When Au substituting for Fe in FeSi (Pm-3m) (1 in 16) is calculated with optB88-vdW (remark: doubtful: it includes the strain energy of another functional's geometry), the substitutional energy is 4.07 eV.